tetragonal K4InBr5 (#87) / DFT (PBEsol) / harmonic mean of the directional hole effective masses: 0.717 m0 / Voigt–Reuss–Hill shear modulus: 7.69 GPa / VRH-averaged elastic modulus E: 19.96 GPa / second-order elastic constant C11: 34.11 GPa / second-order elastic constant C12: 9.87 GPa / second-order elastic constant C13: 5.45 GPa
orthorhombic CuNCO (#63) / r²SCAN+D3(BJ) / harmonic mean of the directional hole effective masses: 1.125 m0
ScAuTe2 (R-3m) / BLYP / harmonic mean of the directional hole effective masses: 0.291 m0
triclinic CuCd2As2O8 (#2) / r2SCAN meta-GGA (remark: doubtful) / harmonic mean of the directional hole effective masses: 2.884 m0
orthorhombic Y3TaS7 (#63) / r2SCAN meta-GGA / harmonic mean of the directional hole effective masses: 0.816 m0
tetragonal MgSn4SeTe4 (#107) / HISS (remark: doubtful: the gap is so narrow that the bands may be inverted) / harmonic mean of the directional hole effective masses: 0.086 m0
cubic RbNaS (#216) / DFT-LDA (remark: doubtful) / harmonic mean of the directional hole effective masses: 3.735 m0
rhombohedral Cs2ScInBr6 (#148) / optPBE-vdW (remark: doubtful) / harmonic mean of the directional hole effective masses: 0.733 m0
monoclinic BaSnS2 (#6) / MN15-L / harmonic mean of the directional hole effective masses: 0.369 m0
HfSn2S2Se4 (P3m1) / TASK / harmonic mean of the directional hole effective masses: 0.342 m0
tetragonal BePbN2 (#122) / DFT (PBEsol) (remark: doubtful: the gap is so narrow that the bands may be inverted) / harmonic mean of the directional hole effective masses: 0.128 m0
monoclinic InGaAl2Sb3As (#8) / BEEF-vdW (remark: doubtful: the gap is so narrow that the bands may be inverted) / harmonic mean of the directional hole effective masses: 0.062 m0
orthorhombic SrMg2Si2O7 (#44) / r2SCAN meta-GGA (remark: doubtful) / harmonic mean of the directional hole effective masses: 3.400 m0
orthorhombic SrAl2S2Se2 (#66) / MVS / harmonic mean of the directional hole effective masses: 0.809 m0
Ba2BiI (R-3m) / DFT (PBEsol) / harmonic mean of the directional hole effective masses: 0.449 m0 / Voigt–Reuss–Hill shear modulus: 12.12 GPa / VRH-averaged elastic modulus E: 30.61 GPa / second-order elastic constant C11: 41.46 GPa / second-order elastic constant C12: 13.53 GPa
monoclinic SrSeF6 (#12) / AM05 (remark: doubtful) / harmonic mean of the directional hole effective masses: 1.402 m0
Al6Sn5 (R-3c) / DFT (PBEsol) (remark: doubtful: the gap is so narrow that the bands may be inverted) / harmonic mean of the directional hole effective masses: 0.082 m0
cubic Ca4Ga6O13 (#217) / DFT-LDA (remark: doubtful) / harmonic mean of the directional hole effective masses: 6.569 m0
ScAlPAs (P3m1) / DFT (PBEsol) / harmonic mean of the directional hole effective masses: 0.391 m0 / Voigt–Reuss–Hill shear modulus: 13.76 GPa / VRH-averaged elastic modulus E: 38.65 GPa / second-order elastic constant C11: 93.43 GPa / second-order elastic constant C12: 51.28 GPa
monoclinic BiSbTe3 (#10) / AK13 / harmonic mean of the directional hole effective masses: 0.149 m0; vs observed: BiSbTe3 (R-3m): hole mass 0.14 m_e (single crystal, cyclotron mass, field normal to sample surface, p-type metallic sample, Shubnikov-de Haas oscillations)
monoclinic TlInCl2F4 (#12) / r2SCAN meta-GGA (remark: doubtful) / harmonic mean of the directional hole effective masses: 1.354 m0
tetragonal CsKRb2Li4Te4 (#107) / rev-vdW-DF2 (remark: doubtful) / harmonic mean of the directional hole effective masses: 0.798 m0
rhombohedral Ge9Si5 (#160) / r2SCAN meta-GGA / harmonic mean of the directional hole effective masses: 0.139 m0
tetragonal CsBa2F5 (#139) / r2SCAN meta-GGA (remark: doubtful: two programs disagree under PBEsol) / harmonic mean of the directional hole effective masses: 3.944 m0
trigonal SiBiSe3 (#162) / rVV10 / harmonic mean of the directional hole effective masses: 0.309 m0 / Voigt–Reuss–Hill shear modulus: 12.72 GPa / VRH-averaged elastic modulus E: 33.19 GPa / second-order elastic constant C11: 70.37 GPa / second-order elastic constant C12: 27.94 GPa
monoclinic Au3Al2GaSe6 (#12) / r2SCAN meta-GGA (remark: doubtful) / harmonic mean of the directional hole effective masses: 0.498 m0
orthorhombic Na2SnGeTe4 (#42) / HSE06 hybrid DFT (remark: doubtful) / harmonic mean of the directional hole effective masses: 0.242 m0
trigonal ZrTiPtS6 (#156) / r²SCAN+D3(BJ) / harmonic mean of the directional hole effective masses: 1.256 m0
cubic Sc2GeSe4 (#227) / TM / harmonic mean of the directional hole effective masses: 0.377 m0
trigonal hafnium molybdate (#164) / r²SCAN+D3(BJ) / harmonic mean of the directional hole effective masses: 3.164 m0
rhombohedral Ca3Al2Se6 (#146) / DFT (PBEsol) (remark: doubtful) / harmonic mean of the directional hole effective masses: 2.084 m0
hexagonal KNaTe (#189) / BEEF-vdW / harmonic mean of the directional hole effective masses: 0.731 m0